Calculated properties

pristine TiN(100), reaction RuO4 → RuO3* + O* at a full inhibitor layer of CF3COOH (bound by CF3COOH → C2O2F3* + ½ H2; 5.6 per nm²), surface cell area 1.78 nm², p = 10 Pa by transition-state theory on rev-vdW-DF2//r²SCAN+rVV10 (remark: not checked against measurements; from a constrained structure, not a true saddle; other bonds change too; the inhibitors move aside, over an unknown barrier; the top is only an upper limit; the top may be a constrained point on the way into the layer; with estimated vibrations) => log10 of the reverse rate constant in s⁻¹ (250 °C) -0.8
bare Ru(0001) slab, reaction C7H18NSi* + H2O → SiMe3(NEt2) + OH* at a full inhibitor layer of (diethylamino)trimethylsilane (bound by SiMe3(NEt2) → SiC7H18N* + ½ H2; 1.9 per nm²), surface cell area 1.57 nm², p = 10 Pa by transition-state theory on r²SCAN+rVV10 (remark: this method missed its lab check on layers' densities and losses) => log10 of the reverse rate constant in s⁻¹ (250 °C) 1.8, log10 of the reaction probability per collision (250 °C) -8.0
bare Cu(111) slab, reaction Ta(NtBu)(NMe2)3 → C10H26N4Ta* + H* (by C-H scission; Ta(NtBu)(NMe2)3 = (tert-butylimido)tris(dimethylamido)tantalum) at a full inhibitor layer of aniline (bound by aniline → C6H6N* + ½ H2; 5.4 per nm²), less one molecule per cell,, surface cell area 1.48 nm², p = 10 Pa by transition-state theory on rev-vdW-DF2//r²SCAN+rVV10 (remark: not checked against measurements; a product has no bond to the surface, and might desorb; with estimated vibrations) => log10 of the reverse rate constant in s⁻¹ (250 °C) 2.4
bare W(110) slab, reaction C6H5* + H2O → C6H6 + OH* at a full inhibitor layer of C6H6 (bound by C6H6 → C6H5* + ½ H2; 2.7 per nm²), surface cell area 1.48 nm², p = 10 Pa by transition-state theory on r²SCAN+rVV10 (remark: this method missed its lab check on layers' densities and losses) => log10 of the reverse rate constant in s⁻¹ (250 °C) 8.3, Arrhenius activation energy of desorption of the gaseous product (250 °C) 1.47 eV, log10 of the prefactor of desorption of the gaseous product in s⁻¹ (250 °C) 17.7, log10 of the rate constant of desorption of the gaseous product in s⁻¹ (250 °C) 3.6, log10 of the reaction probability per collision (250 °C) -6.0
hydroxylated monoclinic HfO2(-111), with 2.3 terminal OH and 2.3 bridging OH per nm², reaction O-H* + MoCl5 → O-MoCl4* + HCl (with that O pulled off the surface), 1.31 nm² cell, gas at 10 Pa by transition-state theory on rev-vdW-DF2//r²SCAN+rVV10 (remark: this method missed its lab check on sticking probabilities; a lower path may exist; other bonds change too; with estimated vibrations) => log10 of the reverse rate constant in s⁻¹ (250 °C) -0.1, log10 of the reaction probability per collision (250 °C) 0.0